Within r2SCAN+SOC, CaMg(TeO3)2 (C2/c) is found to have a valence spin splitting of 0.00 meV, a valence spin splitting coefficient α of 0.00 eV Å, a conduction spin splitting of 0.00 meV and a conduction spin splitting coefficient α of 0.00 eV Å.
RuYSb2 (P4/nmm, #129) was studied in r2SCAN meta-GGA, where its interband ε2 (3 eV) equals 9.2 and its interband ε2 (5 eV) equals 8.6.
Within r2SCAN+U, fluorite-type cobalt fluoride is found to have an electron density of states mass of 5.6 m_e, an effective density of conduction states at 300 K of 3.3e+20 per cm³, a distance to the next conduction band of its spin of 0.02 eV, a hole mass of 9.1 m_e, a hole density of states mass of 18 m_e and an effective density of valence states at 300 K of 2e+21 per cm³.
Within r2SCAN meta-GGA, Mn3Nd2Sb4S12 (P-1, #2) is found to have a Neel temperature without 4f moments of 65 K, a mean field temperature without 4f moments of 205 K, a Curie Weiss temperature without 4f moments of -210 K, a magnon bandwidth of 22 meV, a fastest magnon speed of 7.9 km/s and a slowest magnon speed of 0.99 km/s.
InSb2Se (Pm, #6) was studied in r2SCAN+rVV10, where its calculated band gap with spin-orbit coupling equals 0.00 eV.
Y4Cu6MnS10 (P-1) was studied in HSE06 hybrid DFT, where its calculated band gap equals 2.4 eV.
Within r2SCAN meta-GGA, Al6Au2Ca2Si3 (I4mm, #107) is found to have a colour CIELAB (L*) of 77, a colour CIELAB (a*) of 0.00, a colour CIELAB (b*) of -5 and a colour CIELAB (C*) of 5.
Within r2SCAN+rVV10 shifted to the HSE06 gap, HgLaCsS3 (Cmcm, #63) is found to have a refractive index at long wavelengths of 2.26, an electronic permittivity of 5.09, a refractive index at 589 nm of 2.38, a birefringence at long wavelengths of 0.159, a birefringence at 589 nm of 0.187 and a Abbe number of 12.
Mn3Fe3Ge2 (P-6m2) was studied in r2SCAN meta-GGA, where its calculated band gap equals 0.0 eV.
Within r2SCAN meta-GGA, GaAu4Sb (P-1, #2) is found to have an elastic constant (C45) of -3.4 GPa, an elastic constant (C46) of -8.5 GPa and an elastic constant (C56) of 8.0 GPa.
Within HSE06 hybrid DFT, ScY3K4O8 (R-3m, #166) is found to have a calculated band gap with spin-orbit coupling of 5.46 eV.
MgAg2Zn2 (P4/mbm) was studied in r2SCAN meta-GGA, where its mean Bader basin volume (Mg) equals 7.2 Å³, its mean Bader basin volume (Ag) equals 22.7 Å³ and its mean Bader basin volume (Zn) equals 15.3 Å³.